tetragonal Mg2HgZn2Se5 [I-4m2, #119] by DFT (r2SCAN) -> mean electron mass 0.15 m_e
trigonal Na2LiCoH6 [P-3m1, #164] by r²SCAN+rVV10 -> mean electron mass 0.71 m_e